Computed values

Sc3BBi [Pm-3m] | r²SCAN+rVV10 | magnetization M 0.00 Bohr magnetons per atom
PuMg2Ni2 [Pmmn] | r2SCAN | magnetization M 0.00 Bohr magnetons per atom
H₄Pb₂Zr₃ [I4/mmm] | r2SCAN | magnetization M 0.00 Bohr magnetons per atom
BaCsPt₄ [F-43m] | r2SCAN | magnetization M 0.00 Bohr magnetons per atom
Ag₂AlInTe₄ [I-4] | r2SCAN | magnetization M 0.00 Bohr magnetons per atom
Bi₄O₉Y₂ [C222] | r2SCAN | magnetization M 0.00 Bohr magnetons per atom
BrO₄WY [C2/m] | r2SCAN | magnetization M 0.00 Bohr magnetons per atom
CsInS2 [C2/c] | r²SCAN+rVV10 | magnetization M 0.00 Bohr magnetons per atom